Calculations on the aqueous equilibrium [Pt(NH3)2(H2O)2]²⁺ ⇌ [Pt(NH3)2(OH)(H2O)]⁺ + H⁺ with r2SCAN-D4/SMD//B3LYP-D4 with 12 explicit outer waters (remark: the same calculation in ωB97M-V/SMD missed its lab check; the method's mean absolute error on like measurements is 2.6 log units) yield a pKa at 25 °C of 1.8.
Calculations on N on O's site in monoclinic ZrO2 [P21/c] (charge 0, spin 1/2, on the O site with 3 Zr at a mean 2.09 Å, about C1 symmetry, nucleus: O with 3 Zr at 2.05 to 2.15 Å, 2.83 Å from the atom with the most spin) with DFT-HSE06 (remark: this charge is never the stable one; the sign means little, as η is near 1) yield a quadrupole coupling eQVzz/h of ¹⁷O of -0.51 MHz and a field-gradient asymmetry η of 0.96.
With ωB97M-V//ωB97X-D3(BJ), we obtain for the gas-phase dissociation TaClBr2⁺ → TaBr2 + Cl⁺ (remark: not checked against measurements; a ground state's spin is unsure) a dissociation energy at 0 K of 10.39 eV.
With DFT-PBEsol, we obtain for Pd₅InP [P4/mmm] (DFT-r2SCAN optimised crystal structure) a mean Fermi velocity of 6.83 ×10⁵ m/s.
Calculations on an adlayer of EtCp on Si-terminated NiSi2(111) (slab cell with a surface area of 1.15 nm²) with r2SCAN+rVV10//rev-vdW-DF2 (remark: not checked against measurements) yield a mean formation energy per adsorbate (0.9 per nm², against CH4(g) and H2(g)) of 6.98 eV, a mean formation energy per adsorbate (1.7 per nm², against CH4(g) and H2(g)) of 7.04 eV, a mean formation energy per adsorbate (2.6 per nm², against CH4(g) and H2(g)) of 7.02 eV, a mean formation energy per adsorbate (3.5 per nm², against CH4(g) and H2(g)) of 7.17 eV, a mean formation energy per adsorbate (4.3 per nm², against CH4(g) and H2(g)) of 7.43 eV and a mean formation energy per adsorbate (5.2 per nm², against CH4(g) and H2(g)) of 7.81 eV.
Calculations on H interstitial migration in Hf (hafnium metal) [P6₃/mmc] (quantum tunneling not included, direction of highest diffusivity, approximately isotropic) with RPBE + harmonic transition-state theory on rescaled r2SCAN geometries and vibrations (remark: the same calculation in r2SCAN missed its lab check on activation energies) yield a log10 of the diffusivity in m²/s (100 °C) of -11.8, a log10 of the diffusivity in m²/s (400 °C) of -9.2, a log10 of the diffusivity in m²/s (800 °C) of -8.1, an activation energy of diffusion (Arrhenius slope at 400 °C) of 0.42 eV and a log10 of the diffusion prefactor D0 in m²/s (400 °C) of -6.1.
With DFT-r2SCAN, we obtain for the fcc Ir(111)/hcp Ti(0001)/fcc Ir(111) heterostructure with an Ti thickness of 2 atomic planes (written from the bottom layer up, lattice-matched with 16:13:16 surface cells, strains up to 1.8%, close-packed rows misoriented by 14° at the lower interface and 14° at the upper, upper lead in the same crystal orientation as the lower) (remark: an idealized interface; a layer is distorted or partly rebuilt; a lower structure may exist) an interlayer spacing (between the Ti and the upper Ir) of 1.83 Å and a shortest Ti-Ir distance (between the Ti and the upper Ir) of 2.36 Å.
With HSE06 on r2SCAN+rVV10 geometries, we obtain for antipolar orthorhombic (Pbca) Hf0.5Zr0.5O2 with Sc on 6.25% of the cation sites and compensating vacancies on 1.56% of the O sites (clamped to the polar phase's (001) plane at -2% biaxial strain, in its own lowest orientation, one quasi-random Hf15Zr15Sc2O63 cell) (remark: not checked against measurements) a calculated band gap (counting any defect levels) of 5.2 eV.
Calculations on the gas-phase dissociative electron attachment e⁻ + 1,3-C4F6 → CF2CFCFCF⁻ + F (parent molecule: hexafluoro-1,3-butadiene) with B2GP-PLYP-D3(BJ)//ωB97X-D3(BJ) (remark: not checked against measurements) yield a thermochemical threshold energy at 0 K of 2.78 eV.
With ωB97M-V//r2SCAN+rVV10, we obtain for the etch step (*Ge)(*Si)(*SiH)SiF + HF(g) + H2O(g) → (*Ge)(*Si)SiF2 + *SiH2 + H2O(g) (HF breaking the Si-Si dimer bond, with H2O as the proton's relay; Ge in place of one of the site's Si neighbours) on (2×1)-reconstructed Si(100) carrying one H on every dimer atom (1.18 nm² slab cell) (remark: r2SCAN+rVV10 missed its lab check on barriers) an activation barrier (from the adsorbed state) of 1.11 eV, a transition-state energy (relative to the separated reactants) of 0.35 eV and a reverse barrier (from the adsorbed products) of 2.22 eV.
Calculations on a C atom (in C6H6N; bonded to H and 2 C; one of 5 alike) of the adsorbed product of the step OH* + aniline → NHPh* + H2O on hydroxylated α-Al₂O₃(0001) (15.3 bridging OH/nm²) (0.73 nm⁻² coverage) with r2SCAN ΔSCF on r2SCAN+rVV10 geometries (remark: not checked against measurements; the product may have lower forms) yield a core-level C 1s binding-energy shift (relative to C bonded to H and 2 C in gaseous aniline, 1.39 and 1.40 Å from its heavy neighbours) of -1.51 eV, an initial-state part of the C 1s shift (relative to C bonded to H and 2 C in gaseous aniline, 1.39 and 1.40 Å from its heavy neighbours) of -0.53 eV and a final-state (screening) part of the C 1s shift (relative to C bonded to H and 2 C in gaseous aniline, 1.39 and 1.40 Å from its heavy neighbours) of -0.98 eV.
Calculations on a C atom (in C5H8O2; bonded to O and 3 C; C-O 1.42 Å, C-C 1.49 to 1.52 Å) of reacted acetylacetone (enol) (turned into C6H11O2 (with CH3 from the slab, on Si)) on amorphous SiO₂ bearing 4.1 silicon-bound CH₃ groups per square nanometer (0.69 nm⁻² coverage) with PBEsol ΔSCF on r2SCAN+rVV10 geometries (remark: not checked against measurements; one small patch, and a learned potential made the glass; other products may be lower) yield a core-level C 1s binding-energy shift (relative to C bonded to O and 2 C in gaseous Hacac, 1.31, 1.38 and 1.49 Å from its heavy neighbours) of -1.45 eV.
With RPBE, we obtain for interstitially dissolved oxygen at the asymmetric 70° boundary between (10 -6 -4 1) and (8 -6 -2 -9) facing planes in hcp ruthenium (site ranked 1 of 137 by stability with a machine-learned interatomic potential (1 = most stable), 0.99 solute atoms/nm²) (remark: not checked against measurements) a segregation energy from its most stable site in bulk Ru (negative if bound) of -2.46 eV.
With DFT-r2SCAN, we obtain for ZrB2 [P6/mmm] (AlB2-type structure, in shear on (0001) along [1-100], other stresses relaxed) (remark: past the first instability in r2SCAN) a lowest phonon frequency (over a small supercell's wavevectors without the translations, negative if imaginary, at 24.5% shear strain) of -3.16 THz.
With harmonic transition-state theory on rev-vdW-DF2, we obtain for CH₃NH₂* → CH₃* + NH₂* on Al/Ir-terminated IrAl(110) (remark: this method missed its lab check on barriers) a log10 of the forward rate constant in s⁻¹ (200 °C) of -7.5, a log10 of the forward rate constant in s⁻¹ (300 °C) of -3.6, a log10 of the forward rate constant in s⁻¹ (400 °C) of -0.9, a log10 of the backward rate constant in s⁻¹ (300 °C, per site at unit coverages) of -5.2 and a log10 of the reaction probability per collision from the gas (300 °C) of -11.3.
Calculations on ZrCp(NMe2)3 adsorbed on bare Ge(100), with buckled dimers (p(2×2)) (not dissociated, surface concentration 0.78E14 cm-2) with r2SCAN+rVV10 yield a net Bader charge on the adsorbate of 0.18 e and a vacuum level shift on adsorption of -1.95 eV.
Calculations on the reaction C4H7O2* + H* → C3H8 + CO2* at a full inhibitor layer of butanoic acid (bound by nPrCOOH + OH* → C4H7O2* + H2O; 5.0 per nm²) on amorphous HfO₂ with 6.7×10¹⁴ OH/cm² (in-plane cell area 1.19 nm²) with HSE06-D3(BJ)//r2SCAN+rVV10 (remark: r2SCAN+rVV10 missed its lab check on layers' densities and losses; one patch of a glass that a learned potential made) yield an activation barrier of 3.32 eV.
Calculations on gaseous AlHCl (name: chlorohydridoaluminium) with binary-encounter-Bethe (BEB) theory on Hartree-Fock orbitals with an ωB97M-V threshold (remark: not checked against measurements) yield an electron-impact ionization rate coefficient (Maxwellian electrons, kT = 2 eV) of 4e-16 m³/s, an electron-impact ionization rate coefficient (Maxwellian electrons, kT = 3 eV) of 2.5e-15 m³/s, an electron-impact ionization rate coefficient (Maxwellian electrons, kT = 5 eV) of 1.3e-14 m³/s and an electron-impact ionization rate coefficient (Maxwellian electrons, kT = 10 eV) of 6e-14 m³/s.
Calculations on the recoil ejection of Cl from the surface of clean Cu(110) surface after addition of 8.4 Cl/nm² (outermost Cl atom with 2 Cl-Cu bonds to the surface, recoil along the outward surface normal, 0.72 nm² cell, 0 K) with DFT-r2SCAN yield a mean length of its Cl-Cu bonds to the surface (before the kick) of 2.21 Å, a Bader charge of the kicked Cl (before the kick) of -0.49 e and a mean Bader charge of the Cu bonded to it (before the kick) of 0.30 e.
With ωB97M-V/SMD//B3LYP-D4 with no outer waters, we obtain for aqueous [FeF4(H2O)2]⁻ (octahedral, sextet) an intrinsic atomic orbital charge on Fe of 1.97 e, a mean intrinsic atomic orbital charge per F ligand of -0.78 e, a mean intrinsic atomic orbital charge per water ligand of 0.07 e, an intrinsic atomic orbital charge on the most positive H of 0.427 e and a spin population on Fe of 4.35.
Calculations on an O atom (bonded to 1 In, 1 Ga and 1 Zn at 1.84 to 2.17 Å) in non-crystalline In–Ga–Zn oxide with [In]:[Ga]:[Zn] = 2:2:1 (defect-free, melt-quenched sample 1) with r2SCAN with semicore states (remark: such values missed their lab check; a learned potential made the glass) yield a quadrupole coupling C_Q of ¹⁷O of 4.27 MHz.
With PBE0-D3(BJ)/SMD//B3LYP-D4, we obtain for aqueous Ge–H oxidation of germanium, modeled as a GeH(GeH₃)₂-H cluster, with H₂O₂ as the oxidant (concerted oxidation with 6 additional explicit waters, etchant concentration 1 mol L⁻¹) (remark: this method missed its lab check) a Gibbs energy of the reactant complex relative to the separated reactants (25 °C) of 23.4 kJ/mol, a Gibbs energy of the transition state relative to the separated reactants (Ge-O forms, H-O forms, Ge-H breaks, O-O breaks and H transfer, 25 °C) of 127.3 kJ/mol and a Gibbs energy of the product complex relative to the separated reactants (25 °C) of -332.3 kJ/mol.
With DFT-HSE06, we obtain for an N dangling bond (backed by three Ga) near the interface of Si₃N₄ on the polar faces of GaN (1.0 Å inside GaN from interface 2, Si₃N₄/GaN on the (000-1) N face) (remark: one site in one model) a net spin moment (charge state 0) of 1 μB, a length of the N atom's shortest bond, to Ga (charge state 0) of 1.905 Å, an intrinsic atomic orbital (IAO) charge of the N atom (charge state 0) of -0.59 e and a largest Hirshfeld spin of one atom, on N (charge state 0) of 0.75 μB.
With B2GP-PLYP-D3(BJ)//ωB97X-D3(BJ), we obtain for the gas-phase ion-pair formation e⁻ + SiFClI → SiClI⁺ + F⁻ + e⁻ (remark: not checked against measurements) a thermochemical threshold energy at 0 K of 10.31 eV.
With CCSD(T)//ωB97X-D3(BJ), we obtain for MoO₂F₂ + AlH₃ → MoH(O)₂F + AlH₂F (gas-phase ligand exchange) (remark: not checked against measurements) a reaction enthalpy at 298 K of -71.4 kJ/mol.
Calculations on C₂H₆ adsorbed on the Ni(111) surface with rev-vdW-DF2 yield a longest C-H bond length within the adsorbate of 1.11 Å and a C-C bond length within the adsorbate of 1.52 Å.
Calculations on the gas-phase reaction InH2(SiH3) → InH + SiH4 with transition-state theory on r2SCAN-D4//PBE0-D3(BJ) (remark: not checked against measurements) yield a log10 of the high-pressure rate constant in s⁻¹ (200 °C) of -2.7, a log10 of the high-pressure rate constant in s⁻¹ (300 °C) of -0.2 and a log10 of the high-pressure rate constant in s⁻¹ (400 °C) of 1.6.
With optB88-vdW//r2SCAN+rVV10, we obtain for the reaction MoCl5 → MoCl4* + Cl* at a full inhibitor layer of acetylacetone (enol) (bound by Hacac → C5H7O2* + ½ H2; 2.7 per nm²), less one molecule per cell, on Co (0001), bare (in-plane cell area 1.47 nm²) (remark: not checked against measurements) a transition-state energy (relative to the separated reactants) of -3.08 eV, an activation barrier (from the adsorbed state) of 1.24 eV and a reaction energy (from the separated reactants to the adsorbed products) of -3.37 eV.
Calculations on a neutral Na atom interacting with a neutral Cl atom in vacuum (lowest electronic state found, head-on collision, vs. center-of-mass energy) with scalar-relativistic Hartree-Fock (remark: not checked against measurements) yield a distance of closest approach (at 1 eV) of 1.714 Å, a distance of closest approach (at 3 eV) of 1.625 Å, a distance of closest approach (at 10 eV) of 1.432 Å, a distance of closest approach (at 30 eV) of 1.143 Å, a distance of closest approach (at 100 eV) of 0.816 Å and a distance of closest approach (at 300 eV) of 0.597 Å.
With r2SCAN+rVV10//rev-vdW-DF2, we obtain for the (2 0 1) surface plane of IrSi (iridium monosilicide) [Pnma] (outer planes as cut: Si/Si/Ir/IrSi at depths of 0.0/0.4/0.7/0.9 Å, axes: 5.6 × 3.3 × 6.3 Å) (remark: not checked against measurements) a surface energy (at mid-range chemical potentials) of 2.9 J/m².
Calculations on the reaction AlCl3(g) → AlCl2* + Cl* (dissociative adsorption; AlCl2 goes to the C atom and Cl to the Si atom) at an atom of a step's edge and the lower terrace's nearest (bare Si and bare C) on otherwise H-covered 4H-SiC(000-1) with bilayer steps (2.62 nm² cell) with rev-vdW-DF2//r2SCAN+rVV10 (remark: not checked against measurements) yield an adsorption energy before reaction (negative if bound) of -3.34 eV.
With ωB97M-V//ωB97X-D3(BJ), we obtain for gaseous MoHCl4⁻ (triplet, anion of: tetrachlorohydridomolybdenum) (remark: the singlet is spin-contaminated, so the true gap is probably about twice this) an electronic energy of the singlet relative to the triplet of 0.36 eV.